We ran PET-OMat-S (machine-learned potential) on In1 S2 Sc1 [R3m, no. 160] and found that its Voigt–Reuss–Hill shear modulus is 24.94 GPa, its isotropic Young's modulus in the Voigt–Reuss–Hill (VRH) scheme is 63.68 GPa, its elastic stiffness c11 is 84.35 GPa, its elastic stiffness c12 is 26.20 GPa, its elastic stiffness c13 is 26.11 GPa and its elastic stiffness c33 is 103.7 GPa. We ran mBEEF on Be4 K1 Li2 Na1 P2 Sb2 [Cm, no. 8] (remark: doubtful: it includes the strain energy of another functional's geometry) and found that its heat of formation is -0.41 eV atom⁻¹. When As4 In4 Mg1 Se1 [R3m, no. 160] is calculated with GW (G₀W₀@r2SCAN), the calculated E_gap is 0.52 eV. When Cr1 Ti4 [I4/m, no. 87] is calculated with DFT-r2SCAN, the lowest zone-center optical phonon frequency (negative if imaginary) is 54.36 cm⁻¹.